Computed values

crystal; symmetry; case; method; remark; result
CaNi₄Ge₆ (calcium nickel germanide); I-42m, #121; -; PBEsol; -; DOS near EF (about ±0.4 eV) 0.461 states/eV per atom
La₂RhFeSi₄ (lanthanum rhodium iron silicide); Pm, #6; -; PBEsol; -; DOS near EF (about ±0.4 eV) 0.488 states/eV per atom
Sr3PtPd8; C2/m; -; LDA; -; DOS near EF (about ±0.4 eV) 0.642 states/eV per atom
ordered W₀.₈₇₅Mo₀.₁₂₅; R-3m, #166; -; vdW-DF3-opt1; -; DOS near EF (about ±0.4 eV) 0.572 states/eV per atom
K₂RuF₆ (potassium ruthenium fluoride); P-3m1, #164; Oᵢ⁰ center, 27-atom cell; PBEsol; -; "DOS near EF (about ±0.4 eV) 0.406 states/eV per atom; spin polarization ratio near the Fermi energy -62.08 %; total spin moment per cell 5.204 μ_B; maximum site-projected spin moment 1.369 μ_B"
intermetallic HfFeIn₅; Pmmm, #47; v_Hf⁰ center, 28-atom cell; PBEsol; -; "DOS near EF (about ±0.4 eV) 0.502 states/eV per atom; total spin moment per cell 0.000 μ_B; maximum site-projected spin moment 1.734 μ_B"
Yb2CoNi3Si4; C222; -; PBEsol; doubtful; DOS near EF (about ±0.4 eV) 2.424 states/eV per atom
intermetallic Ti₃Sn; Pm-3m, #221; Al_Sn center, 1 in 8; PBEsol; -; DOS near EF (about ±0.4 eV) 1.426 states/eV per atom
intermetallic MoMnFeGa; F-43m, #216; Ge_Ga center, 1 in 8; rMS-RPBEl; -; DOS near EF (about ±0.4 eV) 0.298 states/eV per atom
Ba3MgO; Pm-3m; -; HSE06; -; DOS near EF (about ±0.4 eV) 0.759 states/eV per atom
SrGaSi (strontium gallium silicide); P-6m2, #187; In_Ga center, 1 in 8; r2SCAN+SOC; -; DOS near EF (about ±0.4 eV) 0.337 states/eV per atom
Sr₂Co₂O₅ (strontium cobalt oxide); Cm, #8; Mn_Co center (site 1 of 2), 1 in 8; vdW-DF2; -; "DOS near EF (about ±0.4 eV) 0.512 states/eV per atom; spin polarization ratio near the Fermi energy -44.68 %; total spin moment per cell 16.76 μ_B; maximum site-projected spin moment 2.742 μ_B"
PdNi₃GeSi₃; R3, #146; -; r2SCAN; doubtful: the average over energy may be far from the value at the Fermi level itself, and can even change the other way; DOS near EF (about ±0.4 eV) 0.370 states/eV per atom
intermetallic Fe₇Rh; Im-3m, #229; -; LDA; -; "DOS near EF (about ±0.4 eV) 0.985 states/eV per atom; spin polarization ratio near the Fermi energy 11.39 %; maximum site-projected spin moment 2.484 μ_B"
La₂CoPdC (lanthanum cobalt palladium carbide); P4/mmm, #123; -; HSEsol; -; DOS near EF (about ±0.4 eV) 0.413 states/eV per atom
Sc₂As (scandium arsenide); P-62m, #189; -; r2SCAN; -; DOS near EF (about ±0.4 eV) 0.947 states/eV per atom